Calculated properties

r²SCAN+U predicts that Na2FeGeCl6 [P1] has a VB1–VB2 splitting in the spin channel of the VBM of 0.12 eV.
DFT (r2SCAN) predicts that Ni3AgO (nickel silver oxide) [Pm-3m] has a largest local spin moment inside an integration sphere of 0.50 μB.
DFT (r2SCAN) predicts that Ca3Au2Ge (calcium gold germanide) [Cmmm] has a volume-normalized absorption cross section of a small nanosphere in water (400–700 nm) of 36 μm²/μm³ and a volume-normalized absorption cross section of a small nanosphere in water (700–1350 nm) of 4.3 μm²/μm³.
DFT (r2SCAN) predicts that intermetallic Ta3FeRu2 [P4/mmm] has a principal component of the electric field gradient at the iron site of 3.50 ×10²¹ V/m², an iron electric field gradient (EFG) asymmetry parameter of 0.00, a principal component of the electric field gradient at the ruthenium site of -1.15 ×10²¹ V/m², a ruthenium electric field gradient (EFG) asymmetry parameter of 0.00, an absolute value of the nuclear quadrupole coupling constant of ruthenium of 12.8 MHz and a highest-frequency Ru NQR line of 3.83 MHz.
r²SCAN+U gives PbLaFe2O6 (lead lanthanum iron oxide) [Imm2] a nearest-neighbour bond length d(Fe–O) of 1.96 Å, a nearest-neighbour bond length d(La–O) of 2.45 Å and a nearest-neighbour bond length d(Pb–O) of 2.55 Å.
r²SCAN+rVV10 predicts that C12H11BrN2O [P-1] has a hole effective mass m_h* at 4° from [100] of 2.3 mₑ and an effective mass of holes at 12° to the ac-plane normal of 12 mₑ.
DFT (r2SCAN) predicts that Ti4Ga5Sn [P4/m] has a number of 5s electrons per tin atom in filled states of 1.2, a centre of gravity of the occupied Sn 5s states with respect to the Fermi energy of -8.36 eV, a number of 5p electrons per tin atom in filled states of 2.9 and a centre of gravity of the occupied Sn 5p states with respect to the Fermi energy of -3.78 eV.
DFT (r2SCAN) predicts that Na2GdIO6 [P21/c] has an energy above the convex hull of 0.0 meV per atom, an E_coh of 4.25 eV atom⁻¹, a mass density of 5.50 g/cm³ and a heat of formation with spin-orbit effects included of -1.792 eV atom⁻¹.
DFT (r2SCAN) gives intermetallic CaGa2Al [Pnma] a ΔE_f of -0.5 eV atom⁻¹.
DFT (r2SCAN) gives Ac2CrO6 (actinium chromium oxide) [C2/c] a nearest-neighbour bond length d(Cr–O) of 1.64 Å and a nearest-neighbour bond length d(Ac–O) of 2.47 Å.
DFT (r2SCAN) predicts that intermetallic Pd6Pt2Cu [C2/m] has a volume-normalized absorption cross section of a small nanosphere in water (400–700 nm) of 16 μm²/μm³ and a volume-normalized absorption cross section of a small nanosphere in water (700–1350 nm) of 2.5 μm²/μm³.
DFT (r2SCAN) gives TaZn2 Laves phase a rigidity modulus of 104 GPa, a Young's modulus E of 260 GPa, a ν of 0.24, a mass density of 11.9 g/cm³, a bulk modulus under hydrostatic loading of 169 GPa and an A^U of 0.00.
DFT (r2SCAN) predicts that intermetallic Sc2CoRh [P4/mmm] has a number of 3d electrons per scandium atom in filled states of 1.9, a centre of gravity of the occupied Sc 3d states with respect to the Fermi energy of -2.07 eV, a number of 3d electrons per cobalt atom in filled states of 7.9, a centre of gravity of the occupied Co 3d states with respect to the Fermi energy of -1.73 eV, a number of 4d electrons per rhodium atom in filled states of 8.4 and a centre of gravity of the occupied Rh 4d states with respect to the Fermi energy of -2.78 eV.
DFT (r2SCAN) predicts that intermetallic Pd2HfSn [Pmmn] has a Pd 4d contribution to N(E_F) in states per eV per Pd atom of 0.16, a Hf 5d contribution to N(E_F) in states per eV per Hf atom of 0.61, a Sn 5s contribution to N(E_F) in states per eV per Sn atom of 0.011 and a Sn 5p contribution to N(E_F) in states per eV per Sn atom of 0.18.
DFT (r2SCAN) predicts that Y3Mg3IrCuAl [P-6] has an Im ε_inter at ħω = 3 eV of 9.8 and an Im ε_inter at ħω = 5 eV of 6.2.
DFT (r2SCAN) gives intermetallic BaAu12 [I4/mmm] a L* of 82, a CIELAB a* of 3, a b* of 15 and a colour coordinate C* (CIELAB) of 15.
DFT (r2SCAN) gives LuInF6 (lutetium indium fluoride) [Fm-3m] an energy above the convex hull of 41 meV per atom, an E_coh of 5.06 eV atom⁻¹ and a mass density of 4.52 g/cm³.
DFT (r2SCAN) predicts that CeScO3Cl [C2/m] has a V/N of 17 Å³ per atom.
DFT (r2SCAN) predicts that intermetallic Mg4Pt2In3 [C2/m] has a mean Bader atomic volume of magnesium of 6.7 Å3, a mean Bader atomic volume of platinum of 33.9 Å3 and a mean Bader atomic volume of indium of 28.6 Å3.
r²SCAN+rVV10 shifted to the HSE06 gap gives CsNpS2 (cesium neptunium sulfide) [P63/mmc] a refractive index n (λ → ∞) of 2.46, a high-frequency dielectric constant ε_∞ of 6.07, a refractive index at 589 nm of 2.20, a birefringence Δn at long wavelengths of 0.551, a birefringence at 589 nm of 0.202 and a direct-transition absorption onset at α = 1 × 10⁴ cm⁻¹ of 1.30 eV.
r²SCAN+rVV10 predicts that La4S3 (lanthanum sulfide) [R-3m] has a reflectivity for light of wavelength 450 nm of 25 %, a reflectivity for light of wavelength 550 nm of 33 %, a reflectivity for light of wavelength 633 nm of 51 % and a reflectivity for light of wavelength 650 nm of 55 %.
DFT (r2SCAN) predicts that NaLi3MnN3 (sodium lithium manganese nitride) [R-3] has a number of 3d electrons per manganese atom in filled states of 5.2, a centre of gravity of the occupied Mn 3d states with respect to the Fermi energy of -4.28 eV, a number of 2p electrons per nitrogen atom in filled states of 4.4 and a centre of gravity of the occupied N 2p states with respect to the Fermi energy of -3.55 eV.
DFT (r2SCAN) gives intermetallic Ca2MgAg3Zn4 [P-4m2] a real part of the dielectric constant at a wavelength of 633 nm of -18 and an imaginary dielectric function ε_2(633 nm) of 7.7.
r²SCAN+rVV10 gives C8H24Br2N4 [P21/c] a mean Bader atomic volume of carbon of 7.8 Å3, a mean Bader atomic volume of hydrogen of 5.4 Å3, a mean Bader atomic volume of nitrogen of 12.6 Å3 and a mean Bader atomic volume of bromine of 41.6 Å3.